- solid Ca(C9H18N)2(tmeda) (C9H18N has SMILES CC1(C)CCCC(C)(C)[N-]1), molecular crystal, space group C2/c, 2 formula units per primitive cell: rev-vdW-DF2 average Ca–N bond length 2.461 angstrom, shortest nonbonded H...H distance between molecules 2.23 angstrom, closest approach of carbon and hydrogen atoms in different molecules 2.83 angstrom, shortest nonbonded C...C distance between molecules 3.84 angstrom